- (110)-oriented Zn3Al surface in P4/mmm, 9.8 Å film: r2SCAN meta-GGA average nearest-neighbor distance 2.726 Å, distance between the top and bottom atomic planes of the slab 8.134 Å, minimum atomic pair distance r_min 2.703 Å
- (100)-oriented HfRhNiZn surface in I-4m2, 10.1 Å film: r2SCAN meta-GGA average nearest-neighbor distance 2.608 Å, distance between the top and bottom atomic planes of the slab 8.417 Å, minimum atomic pair distance r_min 2.527 Å
- (100)-oriented Pb4SnSSe4 surface in I4/m, 19.1 Å film: r2SCAN meta-GGA average nearest-neighbor distance 2.835 Å, distance between the top and bottom atomic planes of the slab 18.29 Å, minimum atomic pair distance r_min 2.706 Å
- (110)-oriented YSc4Pd5 surface in P4/mmm, 9.4 Å film: r2SCAN meta-GGA average nearest-neighbor distance 2.737 Å, distance between the top and bottom atomic planes of the slab 7.490 Å, minimum atomic pair distance r_min 2.665 Å
- (101)-oriented Al8Si surface in I4/mmm, 10.8 Å film: r2SCAN meta-GGA average nearest-neighbor distance 2.761 Å, distance between the top and bottom atomic planes of the slab 9.659 Å, minimum atomic pair distance r_min 2.727 Å
- (311)-oriented L12 CrPt3 surface, 7.0 Å film: DFT (PBEsol) average nearest-neighbor distance 2.582 Å, distance between the top and bottom atomic planes of the slab 5.639 Å, minimum atomic pair distance r_min 2.492 Å
- (11-20)-oriented Ni3InBi surface in P-6m2, 4.3 Å film: r2SCAN meta-GGA average nearest-neighbor distance 2.506 Å, distance between the top and bottom atomic planes of the slab 3.013 Å, minimum atomic pair distance r_min 2.464 Å
- (101)-oriented HfZr2Ga2 surface in P4/mbm, 11.5 Å film: r2SCAN meta-GGA average nearest-neighbor distance 2.710 Å, distance between the top and bottom atomic planes of the slab 10.49 Å, minimum atomic pair distance r_min 2.506 Å
- (11-20)-oriented HgZn3S3Se surface in R3m, 5.9 Å film: HSE06 hybrid DFT average nearest-neighbor distance 2.331 Å, distance between the top and bottom atomic planes of the slab 4.511 Å, minimum atomic pair distance r_min 2.260 Å
- W2Sn2Te3S5 in P1: rVV10 average nearest-neighbor distance 2.537 Å, unit cell dimension a 6.576 Å, length of lattice vector b 7.028 Å, c lattice constant 7.798 Å, ⟨d_NN⟩ for Te 2.842 Å, ⟨d_NN⟩ for S 2.378 Å
- AgInSe2 in R3m, (11-20) surface, 8.6 Å film: r2SCAN meta-GGA average nearest-neighbor distance 2.557 Å, distance between the top and bottom atomic planes of the slab 7.700 Å, minimum atomic pair distance r_min 2.488 Å
- (100)-oriented MgPb4S4Se surface in Imm2, 8.1 Å film: r2SCAN meta-GGA average nearest-neighbor distance 2.635 Å, distance between the top and bottom atomic planes of the slab 7.374 Å, minimum atomic pair distance r_min 2.389 Å